| Formula | Space group | Theory | Result |
|---|---|---|---|
| Hg2CaCl6 | P-1 | r2SCAN+rVV10 | layer thickness between outermost nuclei 9.29 Å; layer spacing in the crystal 9.39 Å; shortest contact between layers 3.04 Å |
| CdN4H12B6O10 | Fdd2 | r2SCAN+rVV10 | layer thickness between outermost nuclei 7.61 Å; layer spacing in the crystal 5.86 Å; shortest contact between layers 1.83 Å |
| PbS (lead sulphide) | Cmcm | r2SCAN+rVV10 | layer thickness between outermost nuclei 2.87 Å; layer spacing in the crystal 5.87 Å; shortest contact between layers 3.67 Å |
| RhBa | R-3m | r2SCAN+rVV10 | layer thickness between outermost nuclei 3.93 Å; layer strain when freed 1.1 %; layer spacing in the crystal 8.46 Å; shortest contact between layers 5.00 Å |
| C3H5AgOS2 | P2_1/c | r2SCAN+rVV10 | layer thickness between outermost nuclei 12.33 Å; layer spacing in the crystal 11.88 Å; shortest contact between layers 2.10 Å |
| Li(NH3)At | P21 | r2SCAN+rVV10 | layer thickness between outermost nuclei 6.92 Å; layer spacing in the crystal 7.24 Å; shortest contact between layers 2.90 Å |
| Pt3CoSe8 | R-3m | r2SCAN+rVV10 | layer thickness between outermost nuclei 2.75 Å; layer strain when freed -1.7 %; layer spacing in the crystal 5.53 Å; shortest contact between layers 3.55 Å |
| V2P4S13 | P-1 | r2SCAN+rVV10 | layer thickness between outermost nuclei 3.29 Å; layer spacing in the crystal 5.78 Å; shortest contact between layers 3.45 Å |
| MnTlBr4 | P-1 | r2SCAN+U+rVV10 | layer thickness between outermost nuclei 3.10 Å; layer spacing in the crystal 5.64 Å; shortest contact between layers 3.42 Å |
| Au2ZnF8 | C2/m | r2SCAN+rVV10 | layer thickness between outermost nuclei 2.76 Å; layer spacing in the crystal 5.16 Å; shortest contact between layers 2.63 Å |
| Ta2CuS4 | P3m1 | r2SCAN+rVV10 | layer thickness between outermost nuclei 9.63 Å; layer strain when freed 0.0 %; layer spacing in the crystal 12.68 Å; shortest contact between layers 3.61 Å |
| CuAl2Se4O12 | P2_1/c | r2SCAN+rVV10 | layer thickness between outermost nuclei 5.43 Å; layer spacing in the crystal 7.51 Å; shortest contact between layers 2.95 Å |
| C10H6CdN12 | I4_1/amd | r2SCAN+rVV10 | layer thickness between outermost nuclei 10.07 Å; layer strain when freed 0.0 %; layer spacing in the crystal 8.14 Å; shortest contact between layers 2.56 Å |
| NbS2 | P-6m2 | r2SCAN+rVV10 | layer thickness between outermost nuclei 3.12 Å; layer strain when freed 0.0 %; layer spacing in the crystal 6.09 Å; shortest contact between layers 3.51 Å |
| PtGeTe4 | C2/m | r2SCAN+rVV10 | layer thickness between outermost nuclei 3.20 Å; layer spacing in the crystal 5.57 Å; shortest contact between layers 3.32 Å |
| Bi3SBr7 | P3m1 | r2SCAN+rVV10 | layer thickness between outermost nuclei 3.46 Å; layer strain when freed 0.0 %; layer spacing in the crystal 6.34 Å; shortest contact between layers 3.80 Å |
| CaCoP | P4/nmm | r2SCAN+rVV10 | layer thickness between outermost nuclei 4.93 Å; layer strain when freed -2.6 %; layer spacing in the crystal 7.96 Å; shortest contact between layers 4.11 Å |
| RaAs2F12 | P1 | r2SCAN+rVV10 | layer thickness between outermost nuclei 7.55 Å; layer spacing in the crystal 9.12 Å; shortest contact between layers 2.76 Å |
| Al2RaBr8 | P2/c | r2SCAN+rVV10 | layer thickness between outermost nuclei 5.70 Å; layer spacing in the crystal 8.15 Å; shortest contact between layers 3.84 Å |
| C14H16MnN2O6 | P2_1/c | r2SCAN+rVV10 | layer thickness between outermost nuclei 11.33 Å; layer spacing in the crystal 9.66 Å; shortest contact between layers 2.33 Å |
| LaYBr6 | C2/m | r2SCAN+rVV10 | layer thickness between outermost nuclei 3.88 Å; layer spacing in the crystal 5.84 Å; shortest contact between layers 3.91 Å |
| SnSbTe4 | C2/m | r2SCAN+rVV10 | layer thickness between outermost nuclei 3.56 Å; layer spacing in the crystal 6.02 Å; shortest contact between layers 3.27 Å |
| HgAsP | Cm | r2SCAN+rVV10 | layer thickness between outermost nuclei 1.52 Å; layer spacing in the crystal 3.53 Å; shortest contact between layers 3.32 Å |
| AgYP2S6 | P-31c | r2SCAN+rVV10 | layer thickness between outermost nuclei 3.40 Å; layer strain when freed 0.0 %; layer spacing in the crystal 6.50 Å; shortest contact between layers 3.71 Å |